Crystal	Case	Method	Remark	(c − c₀)/c₀ expected on cell optimisation [%]	Relative change in lattice parameter perpendicular to c at zero stress [%]	Fractional lattice constant change divided by dopant number density [Å³]	Theoretical change in E_g due only to the lattice strain from the dopants [eV]
P-4m2 phase of Si3Ge with oxygen substituted for 2.08% of its silicon atoms (7.5×10²⁰ dopants per cm³)	ordered alloy host, neutral dopants in a periodic supercell, site with 2 Si and 2 Ge neighbors, lattice fixed at undoped r2SCAN values, C_2v site	DFT (r2SCAN)	not checked against measurements	0.807	-0.809	-3.59	-0.100
4H-SiC (P63mc) with Pb on 6.25% of the Si sites (3.0×10²¹ cm⁻³)	periodic array of neutral dopants, site beside 4 C (hexagonal), at the undoped r2SCAN lattice, site symmetry 3m	DFT (r2SCAN)	not checked against measurements; another form is close in energy, and other methods may prefer it	1.411	1.308	4.44	-0.003